Calculated properties

crystal & symmetry & functional & bulk elastic modulus [GPa] \\
\hline
ScAlSe3 & C2/m, monoclinic & r2SCAN & 61 \\